Simulation summary

PBE predicts that rhombohedral ordered Ge$_{0.4}$Si$_{0.6}$ (R3m) has a V/N of 21.6 A^3/atom. PBE gives hexagonal barium disilicide (P6/mmm) (at 1 GPa) a lowest optical-branch frequency at the BZ center (negative for an imaginary mode) of -71.99 cm-1. PBE predicts that rutile germania (P4$_2$/mnm) (+2.25% (001) biaxial strain) has a lowest optical-branch frequency at the BZ center (negative for an imaginary mode) of 160.1 cm-1. r2SCAN+D3(BJ) gives wurtzite silicon carbide (hexagonal wurtzite as starting point) an E$_f$ of -0.38 eV per atom. Measurements on SiC (phase not stated) find a formation enthalpy of -65.3 kJ/mol (298 K, marked uncertain).